Simulation summary

| Crystal | Symmetry | System | Theory | Remark | Magnetization M [μB per atom] |
|---|---|---|---|---|---|
| V2MoS6 | P-1 | - | r2SCAN+rVV10 | - | 0.2 |
| cubic AlCo2 | Fd-3m | - | DFT-PBEsol | - | 0.8 |
| tetragonal CoTa | P4/nmm | - | HSEsol | - | 0.7 |
| copper(II) chloride | - | sheet, uniaxial strain ε_yy = +2.4%, y in-plane and ⊥ shortest lattice vector | DFT (LDA) | - | 0.0 |
| monoclinic CoLa2NiRu2 | C2/m | at the lattice parameters of La2IrRu2Ni | DFT-PBEsol | - | 0.2 |
| rhombohedral FeNa2RuS6 | R-3 | - | DFT (LDA) | - | 0.2 |
| trigonal Fe2NbS9Sr3 | P-3m1 | - | DFT-r2SCAN | - | 0.6 |
| cubic Mn3Pt | Pm-3n | - | DFT-HSE06 | not the ground state | 3.3 |